DFT results

We ran r²SCAN on Al₆NiRu₃ [Amm2] and found that its computed band gap is 0.00 eV.
When neutral v_Ni in fluorite-type NiSi₂ (24-site supercell, μ_Si at the Si-rich limit) is calculated with r²SCAN, the defect formation energy is 1.46 eV.
We ran r²SCAN on the (100) surface of Ti4VGe3 [I4/mcm] (9.9 Å film) and found that its mean distance to the nearest neighbour is 2.572 Å, its distance between the film's outermost nuclei is 9.159 Å and its shortest distance between two atoms is 2.502 Å.
When Al₈Eu₂Ge₃Rh₂Si [I4mm] is calculated with r²SCAN (remark: doubtful: it includes the strain energy of another functional's geometry), the energy of mixing from EuRhAl4Si2 and EuRhAl4Ge2 in the P4/mmm structure is 0.798 meV/atom.